First-principles data

Crystal, Space group, Case, Theory, Remark, Result
CoCu2Al4, C2/m, "+3% biaxial strain in the (001) plane, other dimensions held", HISS, -, density of states within about 0.2 eV of the Fermi energy 0.305 states/eV per atom; elastic strain energy 18.55 meV per atom; mean in-plane stress σ_∥ (positive = tensile) 6.827 GPa
Ca2RhZnO6, "C2/m, monoclinic", under 10 GPa pressure, WC, -, density of states within about 0.2 eV of the Fermi energy 0.455 states/eV per atom; spin polarization P close to the Fermi level -11.18 %; largest local spin magnetic moment μ_spin 1.056 Bohr magnetons
YPd4Cu2Si, R-3m, -0.75% biaxial strain in the (0001) plane, HSE06, -, density of states within about 0.2 eV of the Fermi energy 0.362 states/eV per atom; elastic strain energy 1.108 meV per atom; mean in-plane stress σ_∥ (positive = tensile) -1.676 GPa
Hf2Al2C3, C2/m, -, LAK, -, density of states within about 0.2 eV of the Fermi energy 0.230 states/eV per atom
In2SnSTe2, "P3m1, trigonal", -, PBEsol, -, density of states within about 0.2 eV of the Fermi energy 0.474 states/eV per atom
Pt, "Fm-3m, cubic", -3.6% [001] uniaxial strain, PBEsol, -, density of states within about 0.2 eV of the Fermi energy 1.785 states/eV per atom; average band velocity magnitude at E_F 4.230 10⁵ m/s; elastic strain energy 7.370 meV per atom; tension-positive uniaxial stress -4.243 GPa
Ti2Mn2VFeAl2, "P-4m2, tetragonal", -, optB86b-vdW, doubtful, density of states within about 0.2 eV of the Fermi energy 1.198 states/eV per atom; spin polarization P close to the Fermi level 8.30 %; largest local spin magnetic moment μ_spin 2.360 Bohr magnetons
TiVO4, "I-4m2, tetragonal", +1.5% isotropic strain within the (001) plane, LAK, -, density of states within about 0.2 eV of the Fermi energy 0.546 states/eV per atom; spin polarization P close to the Fermi level 100 %; largest local spin magnetic moment μ_spin 1.054 Bohr magnetons
Zr2IrNi3Si4, "P-4m2, tetragonal", -0.5% isotropic strain within the (001) plane, r2SCAN, -, density of states within about 0.2 eV of the Fermi energy 0.359 states/eV per atom
A15 Mo3Pt, Pm-3n, -1% biaxial strain in the (001) plane, MS1, -, density of states within about 0.2 eV of the Fermi energy 0.986 states/eV per atom; elastic strain energy 5.866 meV per atom; mean in-plane stress σ_∥ (positive = tensile) -6.144 GPa
HfRhIn5, "P4/mmm, tetragonal", -, HSE06, -, density of states within about 0.2 eV of the Fermi energy 0.305 states/eV per atom
beta-MnB, -, -0.75% isotropic strain within the (010) plane, SCAN, -, density of states within about 0.2 eV of the Fermi energy 0.208 states/eV per atom; spin polarization P close to the Fermi level -25.02 %; largest local spin magnetic moment μ_spin 2.256 Bohr magnetons